Computed values

At the r2SCAN+rVV10 level, fcc Ag (111) covered by monoclinic HfZrO4 (102) (remark: an idealized interface; this method failed its lab check) shows an ion-clamped inverse interfacial capacitance Ci⁻¹ of 2.3 m²/F and an additional equivalent oxide thickness (EOT) with clamped ions of 0.8 Å.